First-principles data

* Lu2GeO5 [Pnma]: r2SCAN b-axis electron effective mass 0.41 mₑ, effective electron mass in the c direction 0.41 mₑ, a-axis electron effective mass 0.44 mₑ
* La2HfN2Se2 [I4/mmm]: r2SCAN m_e* (∥ ab) 0.24 mₑ, effective electron mass in the c direction 29 mₑ
* WSe2 [P63mc]: r²SCAN+rVV10 m_e* (∥ ab) 0.63 mₑ, effective electron mass in the c direction 0.47 mₑ
* BaSiO3 [P-1]: r2SCAN m_e* at 13° from [110] 0.46 mₑ, m_e* at 18° from [1−10] 0.56 mₑ, m_e* at 17° from [1−1−1] 0.57 mₑ
* Sn2SiS4 [P21/m]: r²SCAN+rVV10 m_e* at 4° from [101] 0.25 mₑ, b-axis electron effective mass 0.37 mₑ, m_e* at 20° from [10−1] 3.9 mₑ
* Mn3OF5 [C2/m]: r²SCAN+U m_e* at 8° from [10−1] 1.9 mₑ, b-axis electron effective mass 3.1 mₑ, m_e* at 7° from [101] 3.8 mₑ
* C10H8Hg2N6S4 [C2/c]: r²SCAN+rVV10 electron effective mass along a direction 10° from the reciprocal axis c* 1.1 mₑ, b-axis electron effective mass 3.1 mₑ, electron effective mass at 10° from the a axis 8.7 mₑ
* Tl3Ce2YSe6 [C2/m]: r²SCAN+rVV10 m_e* at 4° from the (100) plane normal 11 mₑ, b-axis electron effective mass 14 mₑ, electron effective mass in a direction tilted 4 degrees from the c axis 15 mₑ
* C17H11BCl2F2N2O2 [P-1]: r²SCAN+rVV10 m_e* at 17° from [1−1−1] 5.9 mₑ, m_e* at 20° from [01−1] 7.4 mₑ, m_e* at 26° from the (100) plane normal 29 mₑ
* CaZrSiO5 [C2/c]: r2SCAN electron effective mass in a direction tilted 7 degrees from the c axis 0.71 mₑ, m_e* at 7° from the (100) plane normal 1.8 mₑ, b-axis electron effective mass 2.1 mₑ
* Li2TlInS4 [I-4]: r2SCAN m_e* (∥ ab) 0.35 mₑ, effective electron mass in the c direction 0.44 mₑ
* CsRbGeCl4 [I4mm]: r²SCAN+rVV10 m_e* (∥ ab) 0.23 mₑ, effective electron mass in the c direction 9.5 mₑ
* RbK2TiCl6 [P1]: r²SCAN+U+rVV10 electron effective mass in a direction tilted 3 degrees from the c axis 13 mₑ, electron effective mass at 4° from the a axis 29 mₑ
* Cs2KAlBi2 [Ibam]: r²SCAN+rVV10 effective electron mass in the c direction 0.13 mₑ, a-axis electron effective mass 0.13 mₑ, b-axis electron effective mass 0.17 mₑ
* BaGa2(P2O7)2 [P-1]: r2SCAN m_e* at 11° from [1−10] 0.49 mₑ, m_e* at 19° from [110] 0.54 mₑ, electron effective mass in a direction tilted 7 degrees from the c axis 0.60 mₑ
* MnGaIrO6 [C2/c]: r²SCAN+U b-axis electron effective mass 0.70 mₑ, m_e* at 7° from [10−1] 1.1 mₑ, m_e* at 23° from the (100) plane normal 1.9 mₑ